First-principles data

Calculations on tetragonal WPd8 [I4/mmm, No. 139] with r2SCAN meta-GGA yield a unit-cell parameter a of 8.274 Å, a c of 3.926 Å, a volumetric mass density of 12.79 g/cc, a ⟨dNN⟩ of 2.695 Å, a minimum first-shell distance around W of 2.710 Å and a longest W–X distance (X = first-shell neighbor) of 2.726 Å.

Calculations on tetragonal TiSnS4 [P-4m2, No. 115] with r2SCAN meta-GGA yield a unit-cell parameter a of 7.158 Å, a c of 10.22 Å, a volumetric mass density of 3.739 g/cc and a ⟨dNN⟩ of 2.458 Å.